First-principles data

compound  symmetry  case  theory  remark  result
intermetallic PtAl  P213  freestanding (100) thin film (t = 2.93 nm), projected on atom-centered spheres, at 300 K, transport along the better-conducting in-plane <100> axis, 24 atomic layers thick, two Al/Pt surfaces each cut 0.92 Å above the adjacent Al/Pt layer  r²SCAN  -  proportion of the total ballistic conductance G_bal on the Al and Pt atoms of plane 13 from the top 2.6 %; proportion of the total ballistic conductance G_bal on the Al and Pt atoms of plane 14 from the top 3.1 %; proportion of the total ballistic conductance G_bal on the Al and Pt atoms of plane 15 from the top 2.8 %; proportion of the total ballistic conductance G_bal on the Al and Pt atoms of plane 16 from the top 2.9 %; proportion of the total ballistic conductance G_bal on the Al and Pt atoms of plane 17 from the top 3.2 %; proportion of the total ballistic conductance G_bal on the Al and Pt atoms of plane 18 from the top 3.6 %
ruthenium monoaluminide  Pm-3m  freestanding (100) thin film (t = 0.75 nm), 5 atomic layers, Al-terminated on both sides, ordered O adlayer of 5.6 atoms/nm² on the top surface, T = 300 K, transport along [010], projected onto atomic spheres  r²SCAN  -  proportion of the total ballistic conductance G_bal in the oxygen adlayer 4.5 %; proportion of the total ballistic conductance G_bal in atomic plane 1 from the top (a plane of aluminum) 2.3 %; proportion of the total ballistic conductance G_bal in atomic plane 2 from the top (a plane of ruthenium) 54.8 %; proportion of the total ballistic conductance G_bal in atomic plane 3 from the top (a plane of aluminum) 1.4 %; proportion of the total ballistic conductance G_bal in atomic plane 4 from the top (a plane of ruthenium) 35.0 %; proportion of the total ballistic conductance G_bal in atomic plane 5 from the top (a plane of aluminum) 2.1 %
scandium trialuminide  Pm-3m  free-standing [111] nanowire (d = 0.93 nm), longitudinal transport at 300 K, one 28-atom Al21Sc7 unit per period, from projections onto atom-centered spheres  r²SCAN  magnetic here, unlike the bulk, perhaps spuriously; another spin state competes; the k-mesh may miscount a channel  fraction of the ballistic conductance carried by undercoordinated atoms 86.0 %
IrAl  Pm-3m  free-standing 0.98 nm diameter [110] nanowire, 24 atoms per repeat, as Al12Ir12, 300 K, current along the wire, by projection on atomic spheres  r²SCAN  -  fraction of the ballistic conductance carried by undercoordinated atoms 90.0 %
Cu  Fm-3m  free-standing 5.06 nm thick (110) film, 40 atomic layers, 300 K, current along [1-10], by projection on atomic spheres  r²SCAN  -  fraction of the ballistic conductance carried by layer 1 from the top 2.3 %; fraction of the ballistic conductance carried by layer 2 from the top 2.5 %; fraction of the ballistic conductance carried by layer 3 from the top 2.5 %; fraction of the ballistic conductance carried by layer 4 from the top 2.4 %; fraction of the ballistic conductance carried by layer 5 from the top 2.6 %; fraction of the ballistic conductance carried by layer 6 from the top 2.5 %
iridium  Fm-3m  freestanding (111) thin film (t = 1.78 nm), slab of 8 atomic layers, ordered F adlayer (7.8 atoms/nm²) on the top surface, 300 K, transport along [10-1], projected onto atomic spheres  r²SCAN  -  fraction of the ballistic conductance carried by layer 6 from the top 11.3 %; fraction of the ballistic conductance carried by layer 7 from the top 13.6 %; fraction of the ballistic conductance carried by layer 8 from the top 15.6 %
W  Im-3m  free-standing 1.01 nm diameter [100] nanowire, 16 atoms per repeat, 300 K, current along the wire, by projection on atomic spheres  r²SCAN  -  fraction of the ballistic conductance carried by undercoordinated atoms 86.0 %
copper dialuminide  I4/mcm  free-standing [100] nanowire (d = 1 nm), longitudinal transport at 300 K, one 33-atom Al22Cu11 unit per period, from projections onto atom-centered spheres  r²SCAN  partly reconstructed from the ideal cut  fraction of the ballistic conductance carried by undercoordinated atoms 68.0 %
molybdenum  Im-3m  freestanding (111) thin film (t = 1.37 nm), decomposed using atomic-sphere projections, conduction along [10-1] at 300 K, film of 15 atomic planes  r²SCAN  -  fraction of the ballistic conductance carried by layer 1 from the top 8.8 %; fraction of the ballistic conductance carried by layer 2 from the top 6.5 %; fraction of the ballistic conductance carried by layer 3 from the top 9.1 %; fraction of the ballistic conductance carried by layer 4 from the top 5.8 %; fraction of the ballistic conductance carried by layer 5 from the top 5.0 %; fraction of the ballistic conductance carried by layer 6 from the top 6.2 %
columbium  Im-3m  freestanding (110) thin film (t = 2.35 nm), decomposed using atomic-sphere projections, conduction along [1-1-1] at 300 K, film of 10 atomic planes  r²SCAN  -  fraction of the ballistic conductance carried by layer 1 from the top 10.2 %; fraction of the ballistic conductance carried by layer 2 from the top 8.1 %; fraction of the ballistic conductance carried by layer 3 from the top 10.3 %; fraction of the ballistic conductance carried by layer 4 from the top 10.5 %; fraction of the ballistic conductance carried by layer 5 from the top 10.8 %
nickel monosilicide  Pnma  freestanding (001) thin film (t = 1.67 nm), atomic layers: 24, termination: Si on Ni (both surfaces), as-cut outer layer spacing: 0.59 Å, temperature: 300 K, current direction: [010], projection: atomic spheres  r²SCAN  a slightly lower magnetic state may exist  proportion of the total ballistic conductance G_bal in atomic plane 7 from the top (a plane of nickel) 6.0 %; proportion of the total ballistic conductance G_bal in atomic plane 8 from the top (a plane of silicon) 1.5 %; proportion of the total ballistic conductance G_bal in atomic plane 9 from the top (a plane of silicon) 1.5 %; proportion of the total ballistic conductance G_bal in atomic plane 10 from the top (a plane of nickel) 5.5 %; proportion of the total ballistic conductance G_bal in atomic plane 11 from the top (a plane of nickel) 5.9 %; proportion of the total ballistic conductance G_bal in atomic plane 12 from the top (a plane of silicon) 1.3 %
titanium monosilicide  Pnma  freestanding (001) thin film (t = 1.25 nm), 20 atomic layers thick, each surface Si/Ti-terminated and cut 1.13 Å above the underlying Si/Ti layer, T = 300 K, current in the [010] direction, atomic-sphere projection  r²SCAN  -  proportion of the total ballistic conductance G_bal in atomic plane 1 from the top (a plane of titanium) 11.1 %; proportion of the total ballistic conductance G_bal in atomic plane 2 from the top (a plane of silicon) 0.6 %; proportion of the total ballistic conductance G_bal in atomic plane 3 from the top (a plane of silicon) 0.6 %; proportion of the total ballistic conductance G_bal in atomic plane 4 from the top (a plane of titanium) 10.8 %; proportion of the total ballistic conductance G_bal in atomic plane 5 from the top (a plane of titanium) 8.4 %; proportion of the total ballistic conductance G_bal in atomic plane 6 from the top (a plane of silicon) 0.8 %